According to HSE06, RuNi8 (I4/mmm) has a ΔH_f of -0.07 eV atom⁻¹.